r²SCAN gives LaAlGe (P63/mmc) (remark: doubtful) an average DOS within approximately ±0.4 eV of the Fermi level of 0.339 states/eV per atom.